Calculated properties

| crystal | symmetry | method | remark | result |
|---|---|---|---|---|
| Mn₂P₃O₁₀ | P-1 | r²SCAN+U | - | calculated minimum vertical gap between the valence and conduction bands 1.32 eV |
| Ag2Al2SnS6 | C2/m | HSE06 | - | calculated minimum vertical gap between the valence and conduction bands 2.73 eV; calculated SOC-corrected band gap 2.43 eV; calculated direct gap Eg,dir with spin-orbit coupling included 2.73 eV |
| Ba₂CaBi₂ | P-3m1 | HSE06 | - | calculated minimum vertical gap between the valence and conduction bands 0.44 eV; calculated SOC-corrected band gap 0.27 eV; calculated direct gap Eg,dir with spin-orbit coupling included 0.27 eV |
| PrBr₂Cl | P2₁/m | r²SCAN+rVV10 | 4f levels left out | calculated minimum vertical gap between the valence and conduction bands 4.02 eV |
| C₂₂H₁₈O₈Zn | C2 | HSE06 | - | calculated minimum vertical gap between the valence and conduction bands 3.11 eV; calculated SOC-corrected band gap 3.11 eV |
| Ba2SrSnS4 | Imma | HSE06 | - | calculated minimum vertical gap between the valence and conduction bands 2.64 eV; calculated SOC-corrected band gap 2.34 eV; calculated direct gap Eg,dir with spin-orbit coupling included 2.61 eV |
| C₁₆H₁₂N₆Pd | P2₁/c | HSE06 | - | calculated minimum vertical gap between the valence and conduction bands 3.31 eV; calculated SOC-corrected band gap 3.28 eV |
| Rb₂YBiSe₄ | P2/m | HSE06 | - | calculated minimum vertical gap between the valence and conduction bands 2.57 eV; calculated SOC-corrected band gap 1.91 eV; calculated direct gap Eg,dir with spin-orbit coupling included 2.00 eV |